Simulation summary

zirconium(IV) fluoride (ZrF4) (space group P42/m, No. 84) was studied in an optimally tuned hybrid (PBE-based), where its tuned fraction of short-range exact exchange equals 41.9 % and its spread of the Wannier function used for tuning equals 0.58 Å².
Within an optimally tuned hybrid (PBE-based), LaOS (space group Cmce, No. 64) is found to have a tuned fraction of short-range exact exchange of 29.2 % and a spread of the Wannier function used for tuning of 2.25 Å².
Within an optimally tuned hybrid (PBE-based), ZrCu2Se2S (space group C2/m, No. 12) is found to have a tuned fraction of short-range exact exchange of 29.9 % and a spread of the Wannier function used for tuning of 2.58 Å².
Within an optimally tuned hybrid (PBE-based), As4O5Cl2 (space group P21/c, No. 14) is found to have a tuned fraction of short-range exact exchange of 41.8 % and a spread of the Wannier function used for tuning of 1.39 Å².
Within an optimally tuned hybrid (PBE-based), the barium copper scandium sulfide BaCuScS3 (space group Cmcm, No. 63) is found to have a tuned fraction of short-range exact exchange of 29.7 % and a spread of the Wannier function used for tuning of 2.45 Å².
the cesium tantalum sulfide CsTaS3 (space group P63mc, No. 186) was studied in an optimally tuned hybrid (PBE-based), where its tuned fraction of short-range exact exchange equals 24.1 % and its spread of the Wannier function used for tuning equals 2.72 Å².
the zinc tin selenide Zn2SnSe4 (space group I-42m, No. 121) was studied in an optimally tuned hybrid (PBE-based), where its tuned fraction of short-range exact exchange equals 31.3 % and its spread of the Wannier function used for tuning equals 2.68 Å².
Within an optimally tuned hybrid (PBE-based), AgInSeS (space group I212121) is found to have a tuned fraction of short-range exact exchange of 30.5 % and a spread of the Wannier function used for tuning of 2.54 Å².
Within an optimally tuned hybrid (PBE-based), In7Te10 (space group R32) is found to have a tuned fraction of short-range exact exchange of 31.7 % and a spread of the Wannier function used for tuning of 3.12 Å².
zinc blende cadmium(II) telluride (space group F-43m, No. 216) was studied in an optimally tuned hybrid (PBE-based), where its tuned fraction of short-range exact exchange equals 31.8 % and its spread of the Wannier function used for tuning equals 3.55 Å².
Within an optimally tuned hybrid (PBE-based), dicadmium stannate (Cd2SnO4) (space group Pbam, No. 55) is found to have a tuned fraction of short-range exact exchange of 20.9 % and a spread of the Wannier function used for tuning of 1.99 Å².
Within an optimally tuned hybrid (PBE-based), the scandium molybdenum oxide Sc2MoO6 (space group P321, No. 150) is found to have a tuned fraction of short-range exact exchange of 19.8 % and a spread of the Wannier function used for tuning of 1.20 Å².
Within an optimally tuned hybrid (PBE-based), LaAgO2 (space group R-3m) is found to have a tuned fraction of short-range exact exchange of 22.3 % and a spread of the Wannier function used for tuning of 1.44 Å².
the copper gallium tin selenide CuGaSnSe4 (space group I-4, No. 82) was studied in an optimally tuned hybrid (PBE-based), where its tuned fraction of short-range exact exchange equals 29.2 % and its spread of the Wannier function used for tuning equals 2.50 Å².
Within an optimally tuned hybrid (PBE-based), ordered ZnTe0.25S0.75 (space group R3m, No. 160) is found to have a tuned fraction of short-range exact exchange of 34.3 % and a spread of the Wannier function used for tuning of 3.59 Å².
C6Te2F12 (space group P21/c, No. 14) was studied in an optimally tuned hybrid (PBE-based), where its tuned fraction of short-range exact exchange equals 46.1 % and its spread of the Wannier function used for tuning equals 2.83 Å².
orthorhombic disilver sulfate was studied in an optimally tuned hybrid (PBE-based), where its tuned fraction of short-range exact exchange equals 42.9 % and its spread of the Wannier function used for tuning equals 0.82 Å².
wolframite-type scandium orthoniobate was studied in an optimally tuned hybrid (PBE-based), where its tuned fraction of short-range exact exchange equals 23.0 % and its spread of the Wannier function used for tuning equals 1.12 Å².
the sodium beryllium antimonide NaBeSb (space group P63/mmc, No. 194) was studied in an optimally tuned hybrid (PBE-based), where its tuned fraction of short-range exact exchange equals 29.1 % and its spread of the Wannier function used for tuning equals 4.41 Å².
ZnSrB2O5 (space group C2, No. 5) was studied in an optimally tuned hybrid (PBE-based), where its tuned fraction of short-range exact exchange equals 34.4 % and its spread of the Wannier function used for tuning equals 1.15 Å².
Within an optimally tuned hybrid (PBE-based), AsTeSe2 (space group P1, No. 1) is found to have a tuned fraction of short-range exact exchange of 25.6 % and a spread of the Wannier function used for tuning of 3.21 Å².
Zn3BeSe4 (space group P-43m) was studied in an optimally tuned hybrid (PBE-based), where its tuned fraction of short-range exact exchange equals 34.5 % and its spread of the Wannier function used for tuning equals 2.95 Å².
Cd2Ge2As3P (space group C2, No. 5) was studied in an optimally tuned hybrid (PBE-based), where its tuned fraction of short-range exact exchange equals 23.0 % and its spread of the Wannier function used for tuning equals 3.98 Å².
Within an optimally tuned hybrid (PBE-based), Al5As3Se3 (space group Cm) is found to have a tuned fraction of short-range exact exchange of 39.0 % and a spread of the Wannier function used for tuning of 2.33 Å².